{"formula": "barium gold oxide Ba₄Au₂O", "sg": "P2₁/m, No. 11", "xc": "r2SCAN meta-GGA", "heat of formation [eV per atom]": -1.2}
{"formula": "Mg5 Se4 Te1", "sg": "R3m, No. 160", "xc": "GAM", "heat of formation [eV per atom]": -0.7}
{"formula": "Ti5In4", "sg": "I4/mmm", "xc": "SCAN+rVV10", "remark": "doubtful: it includes the strain energy of another functional's geometry", "heat of formation [eV per atom]": -0.2}
{"formula": "CdIn8", "sg": "I4/mmm", "xc": "SevenNet-l3i5 (machine-learned potential)", "heat of formation [eV per atom]": 0.0}
{"formula": "CuCd2ScTe4", "sg": "Aem2", "xc": "DFT (PBEsol)", "heat of formation [eV per atom]": -0.5}
{"formula": "platinum molybdenum sulfide Pt₂MoS₆", "sg": "C2/m, No. 12", "xc": "DFT-LDA", "remark": "doubtful: it includes the strain energy of another functional's geometry", "heat of formation [eV per atom]": -0.4}
{"formula": "Mg1 Se3 Si1 Te1 Tl2", "sg": "Cm, No. 8", "xc": "r2SCAN meta-GGA", "heat of formation [eV per atom]": -0.7}
{"formula": "Fe₂NiAl₃ intermetallic", "sg": "P4/mmm, No. 123", "xc": "TM", "heat of formation [eV per atom]": -0.4}
{"formula": "Ca2SrAl2As4", "sg": "C2/m", "xc": "DFT (PBEsol)", "heat of formation [eV per atom]": -0.9}
{"formula": "MgWCo4Ga2", "sg": "P4/mmm", "xc": "r2SCAN meta-GGA", "heat of formation [eV per atom]": -0.1}
{"formula": "plutonium germanide PuGe₂", "sg": "P6/mmm, No. 191", "xc": "DFT-LDA", "remark": "not the ground state", "heat of formation [eV per atom]": -0.4}
{"formula": "beryllium mercury zinc telluride BeHg₂ZnTe₄", "sg": "R3m, No. 160", "xc": "TM", "remark": "doubtful: it includes the strain energy of another functional's geometry", "heat of formation [eV per atom]": -0.1}
{"formula": "Al2 Fe1 Ir2 Pd1 Ti2", "sg": "P4̄m2, No. 115", "xc": "PET-OMat-S (machine-learned potential)", "heat of formation [eV per atom]": -0.8}
{"formula": "ScPdGa intermetallic", "sg": "P6̄m2, No. 187", "xc": "WC", "remark": "doubtful: it includes the strain energy of another functional's geometry", "heat of formation [eV per atom]": -0.8}
{"formula": "B1 F1 S1", "sg": "Amm2, No. 38", "xc": "SevenNet-l3i5+D3(BJ) (machine-learned potential)", "heat of formation [eV per atom]": -1.4}
{"formula": "brownmillerite-type Sr₂In₂O₅", "xc": "SevenNet-0 (machine-learned potential)", "heat of formation [eV per atom]": -2.1}